DFT results

HSE06@PBE gives a two-dimensional crystal of molybdenum ditelluride an electron affinity χ of 3.37 eV. DFT (PBEsol) predicts that PbSn (space group P6_3/mmc, #194) has a calculated band gap of 0.00 eV. DFT (PBEsol) predicts that C1b MnPtSb has a softest optical mode frequency at q = 0 (negative if unstable) of 169.2 cm-1. MACE-MPA-0 (machine-learned potential) predicts that AlGa2S6Sc (space group R3, #146) has a shear modulus (VRH average) of 18.53 GPa, an E_VRH of 50.87 GPa, an elastic stiffness constant C11 of 120.8 GPa, an elastic stiffness constant C12 of 71.77 GPa, an elastic stiffness constant C13 of 33.46 GPa and an elastic stiffness constant C33 of 96.02 GPa. PBE+D3(BJ) predicts that SbSe2 (space group C2/c, #15) has a calculated Eg (direct) of 0.231 eV. DFT (PBEsol) gives a sheet of GeSSe (remark: doubtful: the gap is so narrow that the bands may be crossed or inverted) a calculated band gap of 0.04 eV. HSE06@PBE gives Ge2N4Sn (space group Imma, #74) (ε_biax = +2% in the (001) plane) a calculated Eg (direct) of 1.525 eV. PBEsol+SOC predicts that tetragonal molybdenum disilicide (ε_biax = -1.5% in the (110) plane) has a calculated band gap of 0.00 eV.